Computed values

[r2SCAN] o-hafnium oxide (Pca2_1, orthorhombic), carbon incorporated on the oxygen sublattice, at the O site with 4 Hf neighbors (average distance 2.18 Å), spin moment 0 μB in the +6 charge state and 1 μB in the +5 charge state, with the +6 charge state in a metastable structure (remark: it has rearranged away from the named sites; one charge is never the lowest (negative U); an unsure charge correction; a lower structure may be missing; this method missed its lab check): (6+/5+) transition level above the valence band = 1.10 eV, (6+/5+) transition level below the conduction band = 3.84 eV
[ωB97M-V//ωB97X-D3(BJ)] the gas-phase abstraction Rh(MeCp)(chd) + OH → Rh(cyclo[C(CH2)CHCHCHCH])(chd) + H2O, chd: 1,3-cyclohexadiene (remark: this method missed its lab check on transition metals' reaction enthalpies): ΔH_rxn at 298 K = -105.6 kJ mol⁻¹, ΔrG(100 °C, 1 bar) = -108.4 kJ mol⁻¹, ΔrG(200 °C, 1 bar) = -109.2 kJ mol⁻¹, ΔrG(300 °C, 1 bar) = -110.1 kJ mol⁻¹, ΔrG(400 °C, 1 bar) = -111.0 kJ mol⁻¹
[r2SCAN] hexagonal La2O3 (P-3m1), Sr on La's site, charge -1 (remark: such values missed their lab check): initial-state contribution to the O 1s XPS binding-energy shift from the pristine crystal, averaged over 3 atoms 2.4 Å from the defect centre = -0.31 eV, ΔEB(O 1s) w.r.t. perfect bulk (initial-state approx., 1 atom, 2.6 Å from defect center) = -0.28 eV, initial-state contribution to the O 1s XPS binding-energy shift from the pristine crystal, averaged over 2 atoms 2.8 Å from the defect centre = -0.20 eV, ΔEB(O 1s) w.r.t. perfect bulk (initial-state approx., 1 atom, 2.9 Å from defect center) = -0.20 eV, ΔEB(O 1s) w.r.t. perfect bulk (initial-state approx., 1 atom, 3.6 Å from defect center) = -0.08 eV
[r2SCAN ΔSCF on r2SCAN+rVV10 geometries] Pt(111), with a quarter layer of O in fcc hollows (2×2), C atom (in C8H10O2Ru; bonded to 2 H, C and Ru; one of 2 alike) of the adsorbed product of the step Ru(dmbd)(CO)3 → Ru(dmbd)(CO)2* + CO* (dmbd = 2,3-dimethylbutadiene), coverage 0.94 per nm² (remark: not checked against measurements; the program warned about the relaxation's electronic state; the product may have lower forms): core-level C 1s binding-energy shift (relative to C bonded to 2 H, C and Ru in gaseous Ru(dmbd)(CO)3, after adding the adsorbate-free surface's work function) = -0.19 eV, initial-state part of the C 1s shift (relative to C bonded to 2 H, C and Ru in gaseous Ru(dmbd)(CO)3, after adding the adsorbate-free surface's work function) = 1.70 eV, final-state (screening) part of the C 1s shift (relative to C bonded to 2 H, C and Ru in gaseous Ru(dmbd)(CO)3, after adding the adsorbate-free surface's work function) = -1.89 eV
[ωB97M-V/SMD//B3LYP-D4] aqueous scission of the germanium–silicon bond in Ge(SiH3)3-SiH3 (a molecular model for SiGe) by HF in the presence of H3O⁺, microsolvated by 3 additional H2O, c(preassociated etchant) = 1 mol/L, direct path without an adduct (remark: this method missed its lab check): free energy of the pre-reaction complex with respect to the isolated reactants at 25 °C = 33.6 kJ mol⁻¹, free energy of activation for Ge–F bond formation with Ge–Si bond cleavage and 3 hydrogen transfers at 25 °C, measured from the isolated reactants = 198.6 kJ mol⁻¹, relative Gibbs energy of the post-reaction complex (25 °C, separated reactants as zero) = 30.2 kJ mol⁻¹
[RPBE//rev-vdW-DF2] SiH3CH3* → CH3* + SiH3* on the (111) face of NiSi, Ni/Si-terminated, with 1.7 CH2CHCH2 nm⁻² preadsorbed, 1.16 nm² surface supercell (remark: not checked against measurements): energy change of the surface reaction, each species adsorbed on its own = -1.07 eV
[HSE06] wurtzite ZnO (P63mc), Re on Zn's site, charge +2, spin 3/2, about Cs symmetry, nucleus: O with 1 Re at 1.92 Å and 3 Zn at 2.03 to 2.15 Å, 1.92 Å from the atom with the most spin: site-projected net spin of p character (PAW sphere) = 0.047 electrons
[LAK on r2SCAN geometries] a-InGaZnO (In:Ga:Zn = 10:1:1), O atom (bonded to 4 In; 2.81 Å from the defect) at an O vacancy (charge +2; the missing O was bonded to 2 In and 1 Ga; nearest metals Ga at 2.1 Å, In at 2.4 Å, In at 2.4 Å, Zn at 2.9 Å and In at 3.5 Å) (remark: such values missed their lab check; a learned potential made the glass): ¹⁷O NMR quadrupolar coupling parameter C_Q = -1.09 MHz
[HSE06 ΔSCF on r2SCAN+rVV10 geometries] hydroxyl-terminated alpha-Al2O3(1-102) with 4.1 terminal and 4.1 bridging OH groups per square nanometer, surface Al atom (bonded to 5 O, and to Br of the adsorbate; 1.6 Å below the adsorbate-free surface's top heavy atom) beside reacted HBr (split into Br (on Al) and H (on O)), θ = 0.82 nm⁻² (remark: its lab check passed, but had no case like this; its calibration, in a metal, may not carry over; other products may be lower): EB(Al 2p3/2) (adsorbate-free surface E_vac = 0, calibrated to one experimental line) = 79.27 eV
[r2SCAN] a-InGaZnO (In:Ga:Zn = 3:1:1), O atom (bonded to 3 In and 1 Zn; 3.71 Å from the defect) at interstitial H (charge +1; as a hydroxyl; nearest metals Ga at 2.4 Å, In at 2.6 Å, In at 2.7 Å, Zn at 2.8 Å and In at 3.0 Å) (remark: not checked against measurements; a learned potential made the glass; without the cell's charged background, about 0.2 eV higher per unit of positive charge; with the core hole its sign may differ): O 1s BE shift (initial state only) vs. mean O BE of the defect-free film = 0.18 eV, initial-state oxygen 1s core-electron binding energy minus that of the same atom without the defect = 0.23 eV
[r2SCAN] an N dangling bond (backed by two Si) with added H near the interface of Si3N4 on the polar faces of GaN, 5.3 Å into the amorphous Si3N4 from interface 1, the Ga face, (0001), of GaN against Si3N4 (remark: one site in one model; a lower structure may be missing; not checked against measurements): BE w.r.t. free H atom (positive = bound, midgap EF in GaN) = 4.36 eV, energy released on binding a free H atom with the Fermi level at the bottom of the GaN conduction band = 3.45 eV
[G0W0@ωB97X-D3(BJ)//ωB97X-D3(BJ)] gaseous ScCl3(SMe2), name: trichloro(dimethyl sulfide)scandium (remark: not checked against measurements): binding energy of occupied level 7 counted down from the HOMO, degenerate levels counted once = 13.2 eV, binding energy of occupied level 8 counted down from the HOMO, degenerate levels counted once = 14.2 eV, binding energy of occupied level 9 counted down from the HOMO, degenerate levels counted once = 15.6 eV, binding energy of occupied level 10 counted down from the HOMO, degenerate levels counted once = 16.0 eV, binding energy of occupied level 11 counted down from the HOMO, degenerate levels counted once = 16.6 eV, binding energy of occupied level 12 counted down from the HOMO, degenerate levels counted once = 21.0 eV
[RPBE] LaCu2Si2 (I4/mmm, tetragonal): a-axis lattice constant = 4.1924 Å, lattice constant c = 10.0475 Å; vs measured: a = 4.152, c = 9.932 Å (ThCr2Si2 type, powder, 300 K, X-ray diffraction)
[HISS] SiO2 on Si0.75Ge0.25(001) strained to Si, Si dangling bond (backed by two Si and one Ge, a centre of the Pb family) near the interface, 0.9 Å into the Si0.75Ge0.25 from interface 1, total charge 0, reaction: Si-H + H2S → Si-SH + H2 (remark: one path at one site in one model; the reactants have a lower arrangement; the products have a lower arrangement; not checked against measurements): reaction energy = 0.10 eV
[HSE06 ΔSCF on r2SCAN+rVV10 geometries] amorphous InGaZnO4 with 6.9 OH per nm², surface Ga atom (bonded to 5 O; 4.4 Å below the adsorbate-free surface's top heavy atom) beside intact adsorbed Pt(MeCp)Me3, coverage 0.86 per nm² (remark: its lab check passed, but had no case like this; one small patch, and a learned potential made the glass; the surface is metastable, as it has a lower form; partly dissociated, with a bond stretched by over 18%; its calibration, in a metal, may not carry over; a bond of the surface opens): EB(Ga 2p3/2) (adsorbate-free surface E_vac = 0, calibrated to one experimental line) = 1122.19 eV
[HSE06 ΔSCF] Si2N2O/Si(001), Si atom (bonded to 2 O at 1.58 to 1.66 Å and 2 N at 1.72 to 1.87 Å; 2.5 Å from the defect's centre; 1.4 Å into the amorphous Si2N2O from the interface) at a Si dangling bond (backed by two N and one O) (charge +1; 3.6 Å into the amorphous Si2N2O from the interface) in a stack (remark: atoms' shifts narrowly missed their lab check; one small model of the interface; the frozen core made Si's shifts 12% too large in test molecules): ΔBE (Si 2p, same atom, with defect minus without) = 1.29 eV
[r2SCAN ΔSCF on r2SCAN+rVV10 geometries] adsorbate-free Cu (111) facet, surface Cu atom (bonded to 9 Cu, and to Cl of the adsorbate; level with the adsorbate-free surface's top heavy atom; one of 8 alike) beside the adsorbed product of the step MoCl4* → MoCl3* + Cl* (earlier: MoCl5 dissociates at its bond to Cl), θ = 1.14 nm⁻² (remark: its lab check passed, but had no case like this; the product may have lower forms): Cu 2p3/2 BE (vs. EF, one-point calibration to experiment) = 932.62 eV, XPS chemical shift of Cu 2p3/2 from the substrate component = -0.18 eV, initial-state Cu 2p3/2 chemical shift referenced to the substrate signal = -0.40 eV, final-state contribution to the Cu 2p3/2 core-level shift relative to the substrate peak = 0.22 eV
[PBEsol ΔSCF on r2SCAN+rVV10 geometries] (0001)-oriented crystalline SiO2 (α-quartz) with 9.7 geminal surface hydroxyls per nm², F atom (bonded to Si; one of 2 alike) of intact adsorbed SiF2, θ = 0.70 nm⁻² (remark: its lab check passed, but had no case like this): EB(F 1s) (adsorbate-free surface E_vac = 0, calibrated to one experimental line) = 691.23 eV
[HSE06] hexagonal gallium nitride, pair made of a nitrogen vacancy and manganese incorporated on the gallium sublattice, charge 0, spin 5/2, about Cs symmetry, nucleus: Ga with 4 N at 1.91 to 1.96 Å, 3.19 Å from the atom with the most spin, mean of 2 alike (remark: the isotropic part lacks core polarization): A_iso(⁶⁹Ga) = 8.43 MHz, anisotropic part (A∥ − a_iso)/2 of the ⁶⁹Ga hyperfine interaction = 0.67 MHz
[PBEsol] 2H-WSe2 (P63/mmc), N on Se's site next to a vacancy of Se, 2H polytype, at the measured lattice, charge -1, C1 symmetry, local vibrational mode: the 3rd highest of 4 (remark: the ground state's spin is unsure): harmonic vibrational frequency = 536 cm^-1
[r2SCAN+rVV10] non-crystalline SiC hydrogenated to 42 at.% H (cell formula Si40C44H60), reaction Si-CH3 + H2S → Si-SH + CH4 of one molecule with one Si-CH3 bond, at a 1.89 Å bond chosen for low product energy, attacked Si: 4 C, leaving C: 3 H + 1 Si at 104°, 109° and 122° to the bond (remark: this method missed its lab check on reaction energies; the glass is a bond-switching model): net reaction energy (zero at infinitely separated molecule and glass, byproduct evolved as free gas, exothermic negative) = -0.96 eV
[r2SCAN+rVV10 on rev-vdW-DF2 geometries] bare AlN(10-10) surface, ordered monolayer of the carboxylic acid C9H18O2 (R-COOH → RCOO* + H*, R = octyl, H* on a surface anion) (remark: not checked against measurements; a small difference, which magnifies errors): ΔE_rxn per additional molecule for a coverage change from 2.59 to 3.24 nm⁻² (exothermic if negative) = -5.6 eV, ΔE_rxn per additional molecule for a coverage change from 3.24 to 4.32 nm⁻² (exothermic if negative) = -2.9 eV
[HISS] N_O near the a-SiO2/a-InGaZnO4 interface (model 2), 3.5 Å from interface 2 on the amorphous InGaZnO4 side (remark: one site in one model; a metastable level in HSE06; includes a wider rearrangement of the stack; the same calculation in HSE06 missed its lab check): E(+2/+1) − EV, with EV of amorphous InGaZnO4 = 1.89 eV
[DD-PBE0 on r2SCAN geometries] an extra Ag atom in hydrogenated amorphous silicon carbonitride (SiCN:H) with 21% H, charge +1, mean over cells (remark: not checked against measurements; the glass is a bond-switching model; the guest binds to a flaw of the glass in some cells): migration barrier over 10 Å from the lowest-energy site = 1.75 eV
[r2SCAN-D4/SMD//B3LYP-D4] HBr-mediated Al–Sb bond scission in the AlSb model cluster AlCl2(H2O)-SbH2 in water, microsolvated by 3 additional H2O, c(preassociated etchant) = 1 mol/L, direct path without an adduct (remark: this method missed its lab check; includes the metal's uptake of water; the metal may hold too few waters): free energy of the pre-reaction complex with respect to the isolated reactants at 25 °C = 7.5 kJ mol⁻¹, Gibbs free energy change from the isolated reactants to the first transition state, which involves hydrogen transfer, at 25 °C = 34.3 kJ mol⁻¹, free energy ΔG of the uncleaved intermediate (no group other than water added to the metal) measured from the separate reactants at 25 °C = -54.9 kJ mol⁻¹, G(TS2) − G(separated reactants), Al–Br forming, Al–Sb breaking, 25 °C = -0.6 kJ mol⁻¹, relative Gibbs energy of the post-reaction complex (25 °C, separated reactants as zero) = -63.6 kJ mol⁻¹
[HSE06] interstitial H atom near the interface of an Al2O3 layer on Ge(001), 5.8 Å into the amorphous Al2O3 from interface 2, the lower (001) face of Ge against Al2O3, bonded to 1 O at charge +1, bonded to 2 Al at charge -1 (remark: one site in one model; shallow levels aren't counted; includes a wider rearrangement of the stack): q for all EF within the Ge band gap = 1 e
[r2SCAN+rVV10//rev-vdW-DF2] SiH3 adsorbate on RhSi(011) in the MnP structure type (axis setting b < a < c), Si-terminated and precovered with 15.2 Si atoms per nm², 1.58 nm² surface supercell (remark: the same calculation in rev-vdW-DF2 missed its lab check on clean surfaces; an adsorbed state may be short-lived): weakening of adsorption relative to the clean surface (positive if weaker) = 0.45 eV
[r2SCAN+rVV10] orthorhombic (oIII, Pca2_1) Hf0.5Zr0.5O2 with 1.56% of its oxygen sites left vacant without charge compensation, biaxially strained (+2%) (111) film, single Hf16Zr16O63 SQS, coherent polarization reversal, O-crossing path through Pbcm (cation planes traversed): V/N_cation at the transition state = 33.53 Å³, computed electronic band gap (at the transition state) = 2.09 eV
[HSE06] bixbyite indium oxide, pair made of gallium incorporated on the indium sublattice and carbon incorporated on the oxygen sublattice, charge +3, spin 1/2, on the In site with 6 O at a mean 2.19 Å, about C1 symmetry, nucleus: In with 5 O at 2.09 to 2.20 Å, with the most spin (remark: probably depends on the cell's size; the isotropic part lacks core polarization): smallest-magnitude principal component of the indium-115 hyperfine interaction = 799 MHz, ¹¹⁵In A-tensor principal component (middle in magnitude) = 800 MHz, ¹¹⁵In HFC tensor principal value of greatest magnitude = 839 MHz
[rev-vdW-DF2] the reaction CH3OH* → CH3* + OH* on Al-terminated Ni2Al3(10-11) (remark: this method missed its lab check): activation energy from the adsorbed reactant = 0.98 eV, transition-state energy relative to the gas-phase reactant = 0.04 eV
[optB88-vdW//rev-vdW-DF2] carbon-depositing step CC(CF3)O* → CF3CO* + C* on the (100) face of iridium (remark: not checked against measurements): energy change of the surface reaction, each species adsorbed on its own = -0.82 eV
[r2SCAN ΔSCF on r2SCAN+rVV10 geometries] bare (010) face of beta-Ga2O3, surface Ga atom (bonded to 5 O; 1.6 Å below the adsorbate-free surface's top heavy atom) beside reacted SiH(NMe2)3 (split into C4H12N2Si (on Ga and O), H (on Ga) and C2H6N (on Ga)), θ = 0.73 nm⁻² (remark: its lab check passed, but had no case like this; the surface is metastable, as it has a lower form; other products may be lower): XPS chemical shift of Ga 2p3/2 from the substrate component = -0.02 eV, initial-state Ga 2p3/2 chemical shift referenced to the substrate signal = 0.03 eV, final-state contribution to the Ga 2p3/2 core-level shift relative to the substrate peak = -0.05 eV